Computed values

formula, space group, case, theory, remark, net magnetic moment μ [μ_B/atom]
cesium potassium molybdenum bromide (CsKMoBr6), F-43m, on the lattice of CsKUBr6, PBEsol+SOC, -, 0.22
intermetallic V5MnFe4, P4/mmm, -, DFT (r2SCAN), doubtful, 0.36
ordered Hf0.5Zr2.5Ti2Mn3, Amm2, -, DFT-PBE, -, 0.26
C16H28CuN2O2, C2/c, -, mBEEF, -, 0.02
intermetallic RhNi6Au, P4/mmm, -, DFT-PBEsol, -, 0.57
intermetallic Fe4PdAl2, R-3m, at 2 GPa, DFT (r2SCAN), -, 1.32
nickel(II) oxide (NiO), R-3m, -0.75% uniaxial strain along [1-100], PBEsol+SOC, -, 0.00
MgMnTeO6, P312, at 4 GPa, mTASK, not the ground state, 0.33